First-principles data

Task: estimate the r²SCAN+D3(BJ) result for C14H12Cl6Si2 [P-1] (at 1.5 GPa).
Answer: mean electron effective mass 1.87 electron masses

Q: What does rev-vdW-DF2 give for GaIn3S4 [P3m1]?
A: The mean electron effective mass is 0.14 electron masses.

Task: estimate the PBEsol+D3(BJ) result for K2LiGaF6 [Fm-3m].
Answer: mean electron effective mass 0.64 electron masses

Task: estimate the EV93 result for RbCdCl2Br [P4/mmm] (-1% uniaxial strain along [001]).
Answer: mean electron effective mass 0.26 electron masses